Simulation summary

MACE-MPA-0 (machine-learned potential) gives Sr3Hf2NbO9 (space group P4/mmm) (remark: without LO-TO splitting) a highest Γ-point phonon frequency of 758 cm-1.

DFT-PBEsol gives NbO<sub>5</sub>Ta (space group C2/m, No. 12) (ordering with C2/m symmetry, 100% of pairs unlike) (remark: doubtful: it includes the strain energy of another functional's geometry) a ΔH<sub>f</sub> of -2.7 eV atom⁻¹.

GW (G₀W₀@PBE) predicts that C<sub>6</sub>Si<sub>5</sub>Sn (space group C2, No. 5) has a calculated bandgap energy of 2.2 eV.

PBE+U gives sigma-Ni<sub>2</sub>O<sub>7</sub>P<sub>2</sub> (+2% biaxial strain parallel to (001), zero out-of-plane strain) (remark: not the ground state) a total magnetic moment per atom of 0.4 Bohr magnetons per atom.

GFN1-xTB (tight binding) predicts that MoSSe (space group C2/m, No. 12) (remark: doubtful: it relaxed to a cell whose proportions differ from the given one's by over 8%) has an average volume per atom of 19 A^3/atom.

MACE-MPA-0 (machine-learned potential) gives BaCeNaO<sub>6</sub>P (space group F-43m, No. 216) a polycrystalline longitudinal sound velocity of 5.946 km/s, a v<sub>t</sub> (polycrystal) of 2.852 km/s and an elastic-constant Debye temperature T<sub>D</sub> of 406.4 K.

DFT (r2SCAN) predicts that HfZr2TiO8 (space group Pmm2) (remark: doubtful: it includes the strain energy of another functional's geometry) has a ΔH<sub>f</sub> of -3.6 eV atom⁻¹.

DFT-PBE predicts that HfO<sub>6</sub>SnSr<sub>2</sub> (space group I4/m, No. 87) (uniaxial ε_[110] = -3%, ε<sub>⊥</sub> = 0) (remark: doubtful) has a directionally averaged hole effective mass (harmonic mean) of 2.049 mₑ.

DFT-PBEsol predicts that CNNb<sub>2</sub> (space group R-3m, No. 166) (ε<sub>biax</sub> = -0.5% in the (10-10) plane) has a near-Fermi-level density of states (DOS, window half-width ≈ 0.2 eV) of 0.316 states/eV per atom, a Fermi velocity averaged over the Fermi surface of 7.391 10⁵ m/s, a ΔE vs. the undeformed cell of 1.197 meV per atom and a half-trace of the in-plane stress tensor (compression negative) of -3.228 GPa.

SevenNet-l3i5 (machine-learned potential) gives Cr<sub>2</sub>HfN<sub>4</sub>Ti (space group P2/m, No. 10) an average volume per atom of 10 A^3/atom.

MACE-MPA-0 (machine-learned potential) gives HfWO4 (space group C2/m) (remark: doubtful: it relaxed to a cell whose proportions differ from the given one's by over 8%) a Hill shear modulus of 47.18 GPa, an aggregate Young's modulus Y (VRH) of 127.5 GPa, a Poisson's ratio ν<sub>H</sub> in the Hill approximation of 0.351, a polycrystalline longitudinal sound velocity of 4.942 km/s, a v<sub>t</sub> (polycrystal) of 2.365 km/s and an elastic-constant Debye temperature T<sub>D</sub> of 328.6 K.

MACE-MPA-0+D3(BJ) (machine-learned potential) predicts that InO<sub>3</sub>Sc (space group I4/mcm, No. 140) has a lowest zone-centre optic mode frequency (negative when imaginary) of -328.6 cm-1.